When CoNi3Se4 [P-43m, cubic] (-1.5% biaxial strain in the (110) plane) is calculated with DFT (r2SCAN), the atomic volume is 18.3 Å3/atom.